1. electron-impact dissociative attachment of SiF₃(OAc) gas forming SiF₂(OAc) and F⁻: CCSD(T)//ωB97X-D3(BJ) (remark: not checked against measurements) thermochemical threshold E_th(0 K) 3.72 eV